Calculated properties

Task: estimate the r2SCAN meta-GGA result for Fe4Si3Ti (P4/mmm) (at T = 600 K).
Answer: percentage ratio of third-order to harmonic forces under classical thermal sampling 14, percentage contribution of four-phonon processes to the scattering of heat-carrying phonons 15 and percentage of κ_lat carried by phonon coherences 2

Q: What does r2SCAN+rVV10 give for Al2Te5 (C2/m) (at T = 300 K)?
A: The percentage ratio of third-order to harmonic forces under classical thermal sampling is 18, the percentage contribution of four-phonon processes to the scattering of heat-carrying phonons is 12 and the percentage of κ_lat carried by phonon coherences is 2.

Task: estimate the r2SCAN meta-GGA result for terbium tantalate (TbTaO4) (C2/c) (at T = 600 K).
Answer: percentage ratio of third-order to harmonic forces under classical thermal sampling 20, percentage contribution of four-phonon processes to the scattering of heat-carrying phonons 10 and percentage of κ_lat carried by phonon coherences 18

Task: estimate the r2SCAN meta-GGA result for trirutile magnesium bismuthate (at T = 600 K).
Answer: percentage ratio of third-order to harmonic forces under classical thermal sampling 22, percentage contribution of four-phonon processes to the scattering of heat-carrying phonons 9 and percentage of κ_lat carried by phonon coherences 6

Q: What does r2SCAN meta-GGA give for IrO6PtSr (P312) (at T = 300 K)?
A: The percentage ratio of third-order to harmonic forces under classical thermal sampling is 15, the percentage contribution of four-phonon processes to the scattering of heat-carrying phonons is 6 and the percentage of κ_lat carried by phonon coherences is 1.

Task: estimate the r2SCAN meta-GGA result for Ca3O6RhY (R-3c) (at T = 600 K).
Answer: percentage ratio of third-order to harmonic forces under classical thermal sampling 20, percentage contribution of four-phonon processes to the scattering of heat-carrying phonons 19 and percentage of κ_lat carried by phonon coherences 37

Task: estimate the r2SCAN+U result for chromium niobate (CrNbO4) (C2/m) (at T = 600 K).
Answer: percentage ratio of third-order to harmonic forces under classical thermal sampling 19, percentage contribution of four-phonon processes to the scattering of heat-carrying phonons 7 and percentage of κ_lat carried by phonon coherences 6

Task: estimate the r2SCAN+rVV10 result for AlCuSe4Sn (I-4) (at T = 300 K).
Answer: percentage ratio of third-order to harmonic forces under classical thermal sampling 19, percentage contribution of four-phonon processes to the scattering of heat-carrying phonons 10 and percentage of κ_lat carried by phonon coherences 1

Task: estimate the r2SCAN meta-GGA result for orthorhombic perovskite LaO3Tm (at T = 300 K).
Answer: percentage ratio of third-order to harmonic forces under classical thermal sampling 15, percentage contribution of four-phonon processes to the scattering of heat-carrying phonons 19 and percentage of κ_lat carried by phonon coherences 17

Q: What does r2SCAN meta-GGA give for GeSi7Ti8 (P-1) (at T = 600 K)?
A: The percentage ratio of third-order to harmonic forces under classical thermal sampling is 18 and the percentage contribution of four-phonon processes to the scattering of heat-carrying phonons is 3.

Task: estimate the r2SCAN meta-GGA result for MgZn2WN4 (I-42m) (at 600 K).
Answer: percentage ratio of third-order to harmonic forces under classical thermal sampling 22, percentage contribution of four-phonon processes to the scattering of heat-carrying phonons 11 and percentage of κ_lat carried by phonon coherences 2

Task: estimate the r2SCAN+rVV10 result for Ca2MgSb2 (Cmc21) (at 600 K).
Answer: percentage ratio of third-order to harmonic forces under classical thermal sampling 26, percentage contribution of four-phonon processes to the scattering of heat-carrying phonons 22 and percentage of κ_lat carried by phonon coherences 19

Task: estimate the r2SCAN+rVV10 result for magnesium indium selenide (MgIn2Se4) (R-3m) (at T = 300 K).
Answer: percentage ratio of third-order to harmonic forces under classical thermal sampling 20, percentage contribution of four-phonon processes to the scattering of heat-carrying phonons 15 and percentage of κ_lat carried by phonon coherences 2

Task: estimate the r2SCAN meta-GGA result for AgF6Sr2 (Cmce) (at T = 300 K).
Answer: percentage ratio of third-order to harmonic forces under classical thermal sampling 22, percentage contribution of four-phonon processes to the scattering of heat-carrying phonons 14 and percentage of κ_lat carried by phonon coherences 12

Task: estimate the r2SCAN meta-GGA result for HoO6RuSr2 (P21/c) (at T = 300 K).
Answer: percentage ratio of third-order to harmonic forces under classical thermal sampling 15, percentage contribution of four-phonon processes to the scattering of heat-carrying phonons 9 and percentage of κ_lat carried by phonon coherences 12

Task: estimate the r2SCAN+U result for Na4NiO6Te (P-1) (at T = 600 K).
Answer: percentage ratio of third-order to harmonic forces under classical thermal sampling 23, percentage contribution of four-phonon processes to the scattering of heat-carrying phonons 14 and percentage of κ_lat carried by phonon coherences 33

Task: estimate the r2SCAN+U result for Ca2Ni3O8 (C2/m) (at T = 600 K).
Answer: percentage ratio of third-order to harmonic forces under classical thermal sampling 19, percentage contribution of four-phonon processes to the scattering of heat-carrying phonons 6 and percentage of κ_lat carried by phonon coherences 5

Q: What does r2SCAN+U give for FeCrO3 (R-3) (at 300 K)?
A: The percentage ratio of third-order to harmonic forces under classical thermal sampling is 14, the percentage contribution of four-phonon processes to the scattering of heat-carrying phonons is 4 and the percentage of κ_lat carried by phonon coherences is 2.

Task: estimate the r2SCAN+rVV10 result for RbSb2 (C2/m) (at 600 K).
Answer: percentage ratio of third-order to harmonic forces under classical thermal sampling 29, percentage contribution of four-phonon processes to the scattering of heat-carrying phonons 28 and percentage of κ_lat carried by phonon coherences 20

Q: What does r2SCAN meta-GGA give for barium hexagallate (BaGa12O19) (P63mc) (at T = 600 K)?
A: The percentage ratio of third-order to harmonic forces under classical thermal sampling is 21, the percentage contribution of four-phonon processes to the scattering of heat-carrying phonons is 15 and the percentage of κ_lat carried by phonon coherences is 42.

Task: estimate the r2SCAN meta-GGA result for BeO4Zn3 (I-42m) (at T = 300 K).
Answer: percentage ratio of third-order to harmonic forces under classical thermal sampling 19, percentage contribution of four-phonon processes to the scattering of heat-carrying phonons 6 and percentage of κ_lat carried by phonon coherences 1

Q: What does r2SCAN+rVV10 give for BiGa2Se4 (P4/nnc) (at T = 300 K)?
A: The percentage ratio of third-order to harmonic forces under classical thermal sampling is 17, the percentage contribution of four-phonon processes to the scattering of heat-carrying phonons is 7 and the percentage of κ_lat carried by phonon coherences is 4.

Task: estimate the r2SCAN meta-GGA result for Cl3O6Pr3W (P63/m) (at T = 600 K).
Answer: percentage ratio of third-order to harmonic forces under classical thermal sampling 20, percentage contribution of four-phonon processes to the scattering of heat-carrying phonons 9 and percentage of κ_lat carried by phonon coherences 23

Task: estimate the r2SCAN+rVV10 result for Ba3SeF3 (R-3) (at 300 K).
Answer: percentage ratio of third-order to harmonic forces under classical thermal sampling 24, percentage contribution of four-phonon processes to the scattering of heat-carrying phonons 6 and percentage of κ_lat carried by phonon coherences 7